Computed values

## Hf4Se3Te5, two-dimensional crystal
r2SCAN results
electron affinity: 4.7 eV

## Cd2SSe, two-dimensional crystal
r2SCAN results
remark: doubtful
electron affinity: 4.4 eV

## MoSSe, two-dimensional crystal
PBEsol results
remark: doubtful
electron affinity: 4.3 eV

## Hf3TiSe8, sheet
HISS results
electron affinity: 5.1 eV

## CdGe5O6, two-dimensional crystal
HSE06 results
remark: doubtful
electron affinity: 3.3 eV

## Hf4ZrSe10, sheet, +1.5% biaxial strain in its plane
HSE06 results
electron affinity: 4.8 eV

## ZnBr2 (zinc bromide), two-dimensional crystal
r2SCAN results
electron affinity: 3.3 eV

## SnO2, sheet
r2SCAN results
electron affinity: 5.3 eV

## PbI2 (lead(II) iodide), two-dimensional crystal, strained -1% along both in-plane axes
HSE06@PBE results
electron affinity: 3.6 eV

## ScSbSe3, two-dimensional crystal, strained +1.6% along both in-plane axes
r2SCAN results
remark: doubtful
electron affinity: 5.3 eV

## InSe (indium monoselenide), two-dimensional crystal, uniaxially strained by +0.8% along a shortest lattice vector
PBE0@PBE results
electron affinity: 3.9 eV

## WS2, sheet
PBEsol results
electron affinity: 3.8 eV

## WMoS4, two-dimensional crystal
PBEsol results
electron affinity: 4.0 eV

## Sn2SSe, sheet, +1.5% biaxial strain in its plane
PBEsol results
electron affinity: 3.5 eV

## Hf3TiS8, two-dimensional crystal
TM results
electron affinity: 5.5 eV

## Sb4SSeTe4, sheet, +2% uniaxial strain along a shortest lattice vector
PBEsol results
remark: doubtful
electron affinity: 4.2 eV